{"compound": "ordered In0.6Ga0.4Sb", "space_group": "No. 160", "system": "-3% (0001) biaxial strain, out-of-plane dimension fixed", "method": "DFT-PBEsol", "computed band-gap energy [eV]": 0.00}
{"compound": "La2AlInGeSi", "space_group": "Imm2", "system": "-0.75% uniaxial strain along [100]", "method": "PET-OMat-S (machine-learned potential)", "strain-induced change in total energy [meV/atom]": 0.278, "applied uniaxial stress (σ > 0 for tension) [GPa]": -0.498}